First-principles data

| compound | system | method | remark | O 1s BE shift (initial state only) vs. mean O BE of the defect-free film [eV] | O 1s binding energy shift in the initial-state approximation, relative to the same atom without the defect [eV] |
|---|---|---|---|---|---|
| amorphous InGaZnO4 cooled from the melt at 3 K/ps | O atom (bonded to 2 In, 1 Ga and 1 Zn; 2.87 Å from the defect) at interstitial H (charge +1; as a hydroxyl; nearest metals Ga at 2.5 Å, Ga at 2.5 Å, In at 2.7 Å, In at 2.7 Å and In at 3.0 Å) | r2SCAN meta-GGA | not checked against measurements; a learned potential made the glass; without the cell's charged background, about 0.2 eV higher per unit of positive charge; with the core hole its sign may differ | 0.51 | 0.03 |